the NiCuSb<sub>2</sub>(10-10) surface [P-3m1, No. 164] (14.0 Å film) was studied in MACE-MPA-0 (machine-learned potential), where its surface energy equals 0.57 J/m2.